Computed values

ScMg₅Ag₄ (P4/mmm) was studied in r²SCAN, where its net magnetic moment μ equals 0.05 Bohr magnetons per atom. Within r2SCAN+rVV10, NbVSe₅ (P2₁/m) is found to have a net magnetic moment μ of 0.24 Bohr magnetons per atom.